With rev-vdW-DF2, we obtain for Hf(cyclo[CCHCHCHCH])(N(CH3)2)3 adsorbed on Si-terminated HfSi(210) (axes b < c < a) (remark: an adsorbate's ring lies on the surface, and has nearly left its metal) a net Bader charge of the adsorbate of -1.12 e, an adsorbate-induced work function change, one adsorbate per 2.14 nm² of -0.73 eV and a highest unscaled harmonic adsorbate frequency ω_max of 3144 cm^-1.
Calculations on interstitial Zn near the interface of amorphous SiO2 on amorphous InGaZnO4 (model 2) (0.7 Å into the amorphous SiO2 from interface 1, bonded to 4 O at charge +2, bonded to 4 O at charge 0) with HSE (remark: one site in one model; this method missed its lab check) yield an isotropic HFCC (115In) of the atom with the largest spin population, charge state +1 of 10044.4 MHz.
With transition-state theory on PBEsol with r2SCAN+rVV10's prefactor, we obtain for a single Ir adatom at a close-packed step of W(110) (remark: the same calculation in r2SCAN+rVV10 missed its lab check on barriers) a jump rate per path over the step edge to the lower terrace at 25 °C of 2.8e-10 s⁻¹ and a jump rate per path over the step edge to the lower terrace at 100 °C of 6.2e-06 s⁻¹.
Calculations on the band of the Hf-N stretch of N bonded to two C and Hf (mixed with the rock of CH3 bonded to N; symmetric N-C stretch of CH3 bonded to N; 2 modes per cell) at the reacting site after the step Si-H* + HfCp(NMe2)3 → Si-Hf(C5H5)(NMe2)2* + HNMe2 on Si(100)-(2×1), with one H on each dimer atom (1.2 nm² cell) with GGA-PBEsol (remark: the product may have lower forms) yield a ⟨d⟩ of the stretching bonds of 2.017 angstrom.
With r2SCAN with HSE06 band edges, we obtain for Ca at the Sc position in monoclinic ordered Sc0.125Al0.875N in Cm (alloy with ordered site occupancies) (remark: a further charge may be stable; this method missed its lab check) a most positive thermodynamically stable charge state of 0.00 e and a minimum stable charge state of -1 e.
Calculations on an O atom (of a hydroxyl; neighbours Zn at 1.99 Å (which has 4 O), Zn at 2.15 Å (4 O), Zn at 2.18 Å (5 O); H at 0.997 Å; 1.0 Å from the defect) at interstitial H (charge +1; as a hydroxyl; nearest metals Zn at 2.2 Å, Zn at 2.4 Å, Zn at 2.6 Å, Zn at 2.7 Å and In at 2.8 Å) in a-InZnO (In:Zn = 1:5) with HSE06 on r2SCAN geometries (remark: such values missed their lab check; a learned potential made the glass) yield a ¹⁷O QCC (C_Q) of -3.69 MHz and an EFG asymmetry parameter η of 0.30.
Calculations on the reaction AsH2* → AsH* + H* (decomposition of an adsorbed fragment; the group's H moves to a surface P atom that is three or more bonds from its site) at two bonded surface atoms (In-AsH2 and P-H) on otherwise uncovered (110) surface of InP (in-plane supercell area 1.47 nm²) with ωB97M-V//r2SCAN+rVV10 (remark: not checked against measurements) yield a ΔE_rxn of 0.77 eV.
With LAK ΔSCF on r2SCAN geometries, we obtain for the O atom (of those within 4 Å) whose 1s level changes most at an O vacancy (charge 0) in amorphous In-Ga-Zn oxide (In:Ga:Zn = 1:3:6) (remark: not checked against measurements; a learned potential made the glass; some sites may ionize in a larger cell; some sites include a lasting rearrangement of the glass) an O 1s core-level binding energy shift relative to the O average in the defect-free film, averaged over the 9 sites bonded to 1 Ga and 3 Zn of 0.05 eV, a ΔEB(O 1s) relative to the O average in the defect-free film (mean of the 5 sites coordinated to 1 In, 1 Ga and 2 Zn) of 0.11 eV and an O 1s core-level binding energy shift relative to the O average in the defect-free film, averaged over the 3 sites bonded to 1 In and 3 Zn of -0.29 eV.
Calculations on ordered Ge-for-Ga substitution (1 per 8 Ga sites) in GaN (gallium nitride) in P6_3mc (wurtzite-type, uncharged Ga7GeN8 cell in space group P3m1, [0001] tensile loading with all other stresses relaxed to zero) with r²SCAN (remark: run without spin, though a magnetic state lies lower at the highest stress) yield a transverse strain perpendicular to the loading direction and to [2-1-10] at 1% tensile strain of -0.2 %, a transverse strain perpendicular to the loading direction and to [2-1-10] at 2.5% tensile strain of -0.6 %, a transverse strain perpendicular to the loading direction and to [2-1-10] at 5% tensile strain of -1.1 %, a transverse strain perpendicular to the loading direction and to [2-1-10] at 7.5% tensile strain of -1.5 %, a transverse strain perpendicular to the loading direction and to [2-1-10] at 10% tensile strain of -1.8 % and a transverse strain perpendicular to the loading direction and to [2-1-10] at 11.2% tensile strain of -1.9 %.
With rev-vdW-DF2, we obtain for the band of the antisymmetric C-H stretch of CH3 bonded to Si (6 modes per cell) at the reacting site after the step O-H* + SiMe3(NMe2) → O-SiMe3* + HNMe2 on Ge(100)-(2×1), with one OH and one H on each dimer, and every OH on the same side of the row (1.3 nm² cell) (remark: not checked against measurements; the product may have lower forms) an IR intensity per cell from the dynamic dipole normal to the surface of 18 km/mol.
With r2SCAN+rVV10//rev-vdW-DF2, we obtain for the elementary step SiH3CH3* → SiH2CH3* + H* on CoSi2(111) (Si termination) with 1,4-diisopropyl-1,4-diazabutadiene pre-adsorbed at 0.7 per nm² (1.49 nm² cell, iPr-dad: 1,4-diisopropyl-1,4-diazabutadiene) (remark: the same calculation in rev-vdW-DF2 missed its lab check on clean surfaces' barriers; any barrier to entering the layer is left out; DFT didn't follow the whole path; an earlier saddle may be higher; the top lies below the separated reactants or products) an apparent activation barrier, referenced to the gas-phase reactant of -0.57 eV.
With CCSD(T) with measured sublimation enthalpies and rev-vdW-DF2's formation energy of the solid, we obtain for the reaction Ti(C6H6)2(g) + Si2H6(g) → TiSi2(s) + C6H6(g) + 3 C2H2(g) + 3 H2(g) a change in enthalpy on reaction, ΔH, at 298 K of 4.04 eV.
With r2SCAN ΔSCF on r2SCAN+rVV10 geometries, we obtain for an F atom (bonded to W; one of 5 alike) of intact adsorbed WF6 on (0001) face of beta-Si3N4 bearing 6.0 OH and 6.0 NH species per square nanometre (adsorbate coverage of 0.67 per nm²) (remark: its lab check passed, but had no case like this; the surface is metastable, as it has a lower form; a bond of the surface opens; less sure, as electrons probably drifted into a level that the hole pulls down) a F 1s BE (vs. E_vac of the adsorbate-free surface, one-point calibration to experiment) of 690.77 eV.
Calculations on the ligand transfer F* + B(NMe2)3 → NMe2* + BF(NMe2)2, which hands NMe2 to a top Zn atom (originally bonded to 4 F and 1 O) on (10-10) surface of fluorinated wurtzite-type ZnO, 11.9 F atoms/nm² (1.34 nm² slab cell) with RPBE//r2SCAN+rVV10 (remark: r2SCAN+rVV10 missed its lab check on barriers; a structure isn't fully relaxed; its electronic state is in doubt; other bonds change too; the path was followed in a higher electronic state; the surface is metastable, as it has a lower form) yield a ΔE‡ relative to the adsorbed state of 1.76 eV, an ETS relative to the separated reactants of 2.01 eV and an ETS − E_products(ads) of 1.41 eV.
With DD-PBE0 on HSE06 geometries, we obtain for Hg at the In position in bixbyite indium oxide in Ia-3 (charge 0, spin 1/2, on the In site with 6 O at a mean 2.19 Å, about C2 symmetry, nucleus: In with 6 O at 2.13 to 2.23 Å, 2.21 Å from the atom with the most spin, mean of 2 alike) (remark: the isotropic part lacks core polarization) an A_iso(¹¹⁵In) of -39.3 MHz and an axial hyperfine parameter b for indium-115 (with A∥ = a + 2b) of 1.17 MHz.
With transition-state theory on r2SCAN+rVV10, we obtain for one NH3 molecule in glassy SiO2 (at one cell's bottleneck, in a ring of 11 Si and 11 O atoms, centred 2.2 Å from the nearest atom of the undisturbed glass, closest contact H to O 2.10 Å) (remark: not checked against measurements; a learned potential made the glass; may hold only below about 10^3 Pa; a lower path may be missing; uncertain by an order of magnitude or more; a real film may be far more permeable) a log10(P in mol/m/s/Pa) for the given cell, dilute-gas regime, 25 °C of -24.0.
With PBEsol on HSE06 geometries, we obtain for Co at the Si position in 3C-silicon carbide in F-43m (3C polytype, charge 0, spin 1/2, about Cs symmetry, nucleus: Si with 4 C at 1.88 to 1.90 Å, 3.08 Å from the atom with the most spin, mean of 2 alike, the higher in isotropic coupling's size of 2 such) (remark: another electronic state than HSE06's; the isotropic part lacks core polarization) an A_iso(²⁹Si) of -3.84 MHz and a ²⁹Si anisotropic hyperfine parameter b (with A∥ = a + 2b) of 0.10 MHz.
With r2SCAN on r2SCAN+rVV10 geometries, we obtain for a P atom (bonded to 4 O) of intact adsorbed PO(OMe)3 on pristine copper (111) substrate (adsorbate coverage of 1.14 per nm²) a ground-state Bader charge of P of 3.72 e.
Calculations on Hf diffusing by the vacancy mechanism in hexagonal TaSi2 (tantalum disilicide) in P6_222 (substituting for Ta, as a complex with a vacant Ta site) with r²SCAN yield a Bader charge on Hf in the most stable configuration of 1.38 e, a magnetic moment of Hf in the lowest-energy state of 0 μB, a ground-state relaxation volume of -0.3 Å3, a shortest Hf–Si interatomic distance in the most stable configuration of 2.63 angstrom and a shortest Hf–Ta interatomic distance in the most stable configuration of 3.21 angstrom.
Calculations on the recoil ejection of Br from the surface of initially bare amorphous HfO2, then modified (added HBr: 0.8 per nm²) (kick along the outward normal to the Br atom, which has 1 Br-Hf bond to the surface and is outermost, 1.19 nm² cell at 0 K) with r2SCAN molecular dynamics (remark: not checked against measurements; it probably comes clear as an ion, and the cost of making it neutral is counted; the fragment may still share charge with the slab where its flight was stopped; a learned potential made the glass) yield a critical recoil energy of 5.52 eV and an Eth(recoil)/E_removal(frozen atoms) of 1.11.
With r²SCAN, we obtain for an O atom (bonded to 3 In and 1 Ga; 2.73 Å from the defect) at an O vacancy holding two H (charge +2; as one H on metal and a hydroxyl; the missing O was bonded to 3 In and 1 Ga; nearest metals Ga at 2.0 Å, In at 2.1 Å, In at 2.2 Å, In at 2.4 Å and In at 3.6 Å) in a-InGaO (In:Ga = 3:1) (remark: such values missed their lab check; a learned potential made the glass) a ¹⁷O QCC (C_Q) of -2.57 MHz and an EFG asymmetry parameter η of 0.35.
Calculations on the etch reaction InF3(s) + 3 Hdmae(g) → In(dmae)3(g) + 3 HF(g) (dmae = 2-dimethylaminoethoxide) of bulk InF3 crystal in R-3c with rev-vdW-DF2//r2SCAN+rVV10 (remark: only r2SCAN+rVV10 has a lab check's verdict) yield an overall reaction energy per atom removed of 2.20 eV.
Calculations on an O vacancy holding one H in amorphous In-Al oxide (In:Al = 2:1) (Fermi level at the CB minimum, reservoirs ½O2 and ½H2) with r²SCAN (remark: a learned potential made the glass; not checked against measurements; some of its traps are shallow in r2SCAN, and may ionise in a larger cell; at some sites another trap is over 1 eV lower) yield a root-mean-square deviation of the formation energy from its site average, charge -1 of 0.80 eV.
Calculations on Sr on Al's site in YAl3N4 in Cm (an ordered alloy, on the 2a site with 4 N neighbours at a mean 1.96 Å) with r²SCAN (remark: a lower state may be missing) yield an unpaired-spin count for q = 0 of 1 and an unpaired-spin count for q = -1 of 0.0.